At the LAK on r2SCAN geometries level, an O atom (bonded to 3 Ga at 1.86 to 1.92 Å) in amorphous InGaZnO_x (In/Ga/Zn molar ratio 1/2/1) (defect-free, quenched sample 6) (remark: such values missed their lab check; a learned potential made the glass) shows a ¹⁷O C_Q of 5.84 MHz.
At the RPBE//r2SCAN+rVV10 level, the etch step (*NH)(*O)2SiF + HF(g) + NH3(g) → (*O)2SiF2···*NH2 + NH3(g) (HF adding across the Si-N back bond, with NH3 as the proton's relay; NH in place of one of the site's O neighbours) on hydroxylated low-cristobalite SiO2(101) with 4.9 non-geminal silanols per nm² (1.63 nm² cell) (remark: r2SCAN+rVV10 missed its lab check on barriers; a higher saddle may lie on the way; the saddle covers only a later part of the step; the saddle covers only part of the step) shows a barrier for the reverse step, starting from the adsorbed products of 0.25 eV.
At the HISS level, an interstitial hydrogen atom (H_i) in theta-Al2O3 (net spin 0 μB at charge +1 and 1 μB at charge 0) (remark: one charge is never the lowest (negative U); from an extrapolated curve; such values missed their lab check) shows an E_rel (q = 0, from the q = +1 geometry) of 3.17 eV and a Huang–Rhys factor S for relaxation in charge state 0 from the geometry of charge state +1 of 40.
According to r2SCAN with semicore states, an O atom (bonded to 3 In at 2.07 to 2.16 Å) in In-Ga-O in the amorphous phase (In:Ga at. ratio 1:1) (defect-free, quenched sample 8) (remark: such values missed their lab check; a learned potential made the glass; the sign means little, as η is near 1) has a ¹⁷O C_Q of 2.92 MHz.
According to r2SCAN meta-GGA, an O atom (bonded to 3 In, 1 Ga and 1 Zn; 2.48 Å from the defect) at an O vacancy with one H 2.3 Å away (charge +1; as H on metal; the missing O was bonded to 1 In, 1 Ga and 2 Zn; the metals nearest to the vacant site are Ga at 2.0 Å, Zn at 2.2 Å, Zn at 2.4 Å, In at 3.0 Å and Ga at 3.1 Å) in amorphous InGaZnO4 (a-InGaZnO4) (remark: such values missed their lab check; a learned potential made the glass) has a ¹⁷O C_Q of 2.29 MHz and an electric-field-gradient (EFG) asymmetry η of 0.31.
At the r2SCAN+rVV10 level, Co(CO)3(NO) precursor or reactant on an unpassivated monoclinic ZrO2(-111) surface (coverage 0.75 per nm², intact) shows an adsorbate net charge from Bader analysis of -0.17 e and an adsorption-induced vacuum level shift of 0.51 eV.
At the RPBE on r2SCAN geometries level, Ti on Si's site in Ni2Si [Pnma] (remark: not checked against measurements) shows a dissolution energy of Ti with elemental bulk Ti and Si as reference states of 0.52 eV.
According to HSE06-D3//r2SCAN+rVV10, N2O adsorbate on bixbyite Y2O3(111) bearing 3.1 bridging F per nm² from fluorination (coverage 0.52 per nm², intact) (remark: not checked against measurements) has an E_ad (negative values indicate attraction to the surface) of -0.48 eV.